Computed values

compound, symmetry, system, theory, remark, result
amorphous In-Ga-Zn oxide (In:Ga:Zn = 1:4:1), -, "Ga atom (bonded to 4 O at 1.82 to 1.87 Å), defect-free, quenched sample 7", DFT (r2SCAN), such values missed their lab check; a learned potential made the glass, ⁷¹Ga QCC (C_Q) -4.3 MHz; quadrupolar asymmetry parameter ηQ 0.41
TaAs, "I4_1md, No. 109", "free-standing 2.34 nm thick (001) film, 16 atomic layers thick, inequivalent surfaces, Ta termination on top, in-plane current along the less conductive <100> direction at 300 K", PBEsol on rescaled r2SCAN geometries, not checked against measurements; a lower magnetic state may have been missed; the relaxation wasn't fully converged, width-normalized ballistic conductance 8.00 G₀/nm; ballistic conductance normalised to cross-sectional area 0.266 ×10¹⁵ S/m²; conductance per unit cross section relative to bulk in the ballistic limit 6.56; electrical conductivity normalized to the bulk value for the same constant relaxation time 4.56; percentage of ballistic conductance carried by majority-spin electrons 54 %